PBEsol+DMFT gives substitutional Sb on the Ni site (Sb_Ni) in rutile nickel(II) fluoride (P4₂/mnm) (substituted fraction x = 1/8) a maximum long-time d-shell magnetic moment in the paramagnetic phase of 1.946 μ_B and a maximum equal-time d-shell moment of 1.960 μ_B.
PBEsol+DMFT gives Zr₃Rh₂PdAl₃ (P31m) a maximum long-time d-shell magnetic moment in the paramagnetic phase of 0.040 μ_B and a maximum equal-time d-shell moment of 1.227 μ_B.
PBEsol+DMFT gives the (100) surface of IrCo2Pt (P4/nmm) (7.4 Å film) a maximum long-time d-shell magnetic moment in the paramagnetic phase of 1.410 μ_B, a maximum equal-time d-shell moment of 1.824 μ_B and a mass enhancement m*/m of 2.223.
PBEsol+DMFT gives Ag2CrGaF8 (Cmmm) a maximum long-time d-shell magnetic moment in the paramagnetic phase of 2.942 μ_B and a maximum equal-time d-shell moment of 3.021 μ_B.